Computed values

KRbNa2ZrS3Se [Cm]; r2SCAN meta-GGA; mean distance from Rb to its 4 nearest neighbours 3.455 Å; mean distance from K to its 4 nearest neighbours 3.178 Å
Rb2TiF4Cl2 [C2/m]; HSE06 hybrid DFT; mean distance from Rb to its 4 nearest neighbours 2.968 Å